Computed values

With r2SCAN, we obtain for neutral antisite Ru on the Ti sublattice (site 3 of 3) in Ti₃Ta₂NbRu₆ (space group I4mm, tetragonal) (supercell of 24 atoms) a density of states within about 0.4 eV of the Fermi level of 0.585 states/eV per atom.

With HSE06, we obtain for Cr₈Ru₅ (space group R3̄m, rhombohedral) a density of states within about 0.4 eV of the Fermi level of 0.698 states/eV per atom.

Calculations on neutral antisite Pt on the Ti sublattice in TiPtSTe₃ (space group P3m1, trigonal) (supercell of 24 atoms) with rVV10 yield a density of states within about 0.4 eV of the Fermi level of 0.532 states/eV per atom and a largest spin moment on one atom of 0.000 μB.

With r2SCAN, we obtain for a neutral Al vacancy in Y3Cu2Al (space group P4/mmm) (24-atom cell) a density of states within about 0.4 eV of the Fermi level of 0.709 states/eV per atom.

Calculations on La₅In₃O (space group Fmmm, orthorhombic) with r2SCAN yield a density of states within about 0.4 eV of the Fermi level of 0.847 states/eV per atom.

With PBEsol, we obtain for a W-on-Nb substitution (site 1 of 3) in TiNb₇ (space group I4/mmm, tetragonal) (1 in every 28 substituted) a density of states within about 0.4 eV of the Fermi level of 1.449 states/eV per atom.

Calculations on neutral antisite vanadium on the Ta sublattice in TaVSi (space group P6̄2m, hexagonal) (supercell of 27 atoms) with r2SCAN (remark: doubtful) yield a density of states within about 0.4 eV of the Fermi level of 0.431 states/eV per atom, a spin polarisation near the Fermi level of -22.91 %, a net spin moment of the cell of 11.13 μB and a largest spin moment on one atom of 1.323 μB.

With optPBE-vdW, we obtain for PtTa₂Te₆ (space group C2/m, monoclinic) a density of states within about 0.4 eV of the Fermi level of 0.292 states/eV per atom.